First-principles data

crystal & space group & system & expt. & method & remark & result \\
\hline
NaCl-type lutetium nitride & - & - & formation enthalpy = -72.2 kcal/mol (NaCl type) & r2SCAN+rVV10 & doubtful: it includes the strain energy of another functional's geometry & formation energy -2.30 eV per atom \\
SnSiGe$_2$(11-20) & R3m & slab thickness 4.1 Å, H-passivated & - & DFT-PBE & doubtful: it includes the strain energy of another functional's geometry & surface energy relative to the bulk and H2 molecules 0.150 J/m² \\
CaMgCo$_4$O$_8$ & Amm2 & - & - & DFT (LDA) & - & formation energy -1.80 eV per atom \\
LiGaSe$_2$ (lithium gallium selenide) & R3m & (11-20) surface, slab thickness = 8.1 Å & - & DFT (LDA) & - & electron affinity 4.74 eV \\
AlNO$_4$ & P2$_1$ & - & - & PW91 & - & calculated smallest direct gap 5.722 eV \\
rhombohedral bismuth(11-20) & R-3m & slab thickness = 13.6 Å & Bi (phase not stated): mean surface energy = 0.5 J/m² (513 K) & DFT-PBEsol & - & surface energy 0.49 J/m² \\
CdSn5O6 & Pmm2 & - & - & PBE+D3(BJ) & - & calculated band gap 0.00 eV \\
YGaScInN$_4$ & Pmm2 & - & - & DFT-PBE & - & density 6.316 g/cm³; mean distance to the nearest neighbour 2.235 Å; lattice constant a 3.255 Å; lattice constant b 4.720 Å; lattice constant c 6.407 Å; mean distance from Y to its 6 nearest neighbours 2.376 Å \\
In2AlN3 & P3m1 & - & - & DFT-r2SCAN & - & lattice constant a 3.381 Å; lattice constant c 8.387 Å \\
orthorhombic platinum silicide(010) & Pnma & slab thickness = 7.2 Å & PtSi (Pnma): work function = 4.97 eV & DFT-PBEsol & - & work function 4.94 eV \\
In$_5$AlN$_6$ & P-4m2 & - & - & DFT-PBEsol & - & lattice constant a 3.449 Å; lattice constant c 14.68 Å \\
BaSbBr & Fdd2 & (010) surface, 12.8 Å film & - & DFT (LDA) & - & ionization potential 3.67 eV \\
Co$_2$NiSi$_6$(10-10) & P-3m1 & slab thickness = 13.2 Å & - & DFT-PBE & - & density of states within about 0.2 eV of the Fermi level 0.382 states/eV per atom \\
K$_2$TaCl$_6$ (potassium hexachlorotantalate(IV)) & I4/mmm & - & - & MS2 & - & calculated band gap 0.00 eV \\
pyrite-type platinum diphosphide(001) & Pa-3 & slab thickness = 8.6 Å & - & MACE-MPA-0 (machine-learned potential) & - & surface energy 1.25 J/m² \\
In$_2$Te$_5$ (diindium pentatelluride) & I4/m & - & - & vdW-DF-C09 & - & elastic constant C33 54.35 GPa; elastic constant C44 7.06 GPa; highest zone-centre vibration of the computed cell 189.9 cm⁻¹; Poisson's ratio (Hill average) 0.277; longitudinal speed of sound in a polycrystal 2.693 km/s; transverse speed of sound in a polycrystal 1.496 km/s \\
alpha-germanium telluride(11-20) & R3m & slab thickness = 10.4 Å & - & DFT-PBEsol & - & surface energy 0.40 J/m² \\
Sn$_2$Si$_4$C$_3$Ge$_3$ & P3m1 & neutral Sn on the Ge site (Sn$_{Ge}$) (site 2 of 3), 36-atom host supercell, chemical potentials taken from the elemental phases & - & DFT-PBEsol & - & formation energy 1.12 eV \\
NbAs$_2$ (niobium diarsenide) & C2/m & - & - & DFT-PBEsol & - & formation energy -0.60 eV per atom \\
CdCl2 & Pnnm & (001) surface, 3.9 Å film & - & PET-OMat-S (machine-learned potential) & - & surface energy 0.07 J/m² \\
Si3C5 & P-43m & - & - & DFT-r2SCAN & - & volume 9.2 Å³ per atom \\
HfNi$_3$(0001) & P6$_3$/mmc & slab thickness = 10.7 Å & - & RPBE & doubtful & density of states within about 0.2 eV of the Fermi level 0.480 states/eV per atom \\
Ga$_6$AlInP$_6$As$_2$ & P1 & - & - & DFT (LDA) & doubtful: it includes the strain energy of another functional's geometry & energy of mixing from Ga3AlP3As and Ga3InP3As in the Cm structure 0.984 meV/atom \\
BaMg2Pb2 & P4/nmm & (100) surface, 4.9 Å film & - & DFT-PBEsol & - & work function 3.33 eV \\
AgPAsI(110) & Pmm2 & slab thickness = 5.5 Å & - & PBE+D3(BJ) & - & electron affinity 4.38 eV \\
HfZrO$_4$ (HZO) & P2$_1$/c & - & - & DFT (LDA) & - & calculated widest gap near the Fermi level 3.678 eV; calculated gap between filled and empty levels 3.678 eV \\
Mo$_6$CoIr & Pm-3 & - & - & SCAN & - & density of states within about 0.4 eV of the Fermi level 0.975 states/eV per atom; spin polarisation near the Fermi level -6.77 %; largest spin moment on one atom 1.820 μB \\
Nb$_2$WMo$_2$ & R-3m & - & - & DFT-PBE & - & density of states within about 0.2 eV of the Fermi level 0.526 states/eV per atom \\
1T-hafnium disulfide & - & isolated sheet, 5-layer & - & PBE+D3(BJ) & - & mean distance to the nearest neighbour 2.543 Å; height between the outermost atoms 25.95 Å; mean spacing of the layers 5.756 Å \\
CoNiCu & P3m1 & Fe atom occupying a Co lattice site (Fe$_{Co}$), doped with 11.1% iron & - & DFT-PBE & - & lattice constant a 2.506 Å; lattice constant c 6.220 Å; mean distance from the doped site to its 12 nearest neighbours 2.519 Å; change in volume per atom 0.398 % \\
In$_4$TeSe$_2$S & Pm & isolated sheet, 2-layer & - & PBE+D3(BJ) & - & hole mass (harmonic mean over directions) 2.240 m_e \\
InAlO$_3$ & R3c & - & - & DFT-PBEsol & - & density 6.171 g/cm³; mean distance to the nearest neighbour 1.935 Å; lattice constant a 5.151 Å; lattice constant c 13.34 Å; mean distance from In to its 6 nearest neighbours 2.195 Å \\